Calculated properties

When the (0001) face of MnPt₃ (P6₃/mmc, #194) (film 4.5 angstroms in thickness) is calculated with GGA-PBEsol, the net magnetization is 1.14 μB/atom.
When the (110) face of MnFe₂Ni (P4mm, #99) (film 5.2 angstroms in thickness) is calculated with r²SCAN, the net magnetization is 2.61 μB/atom.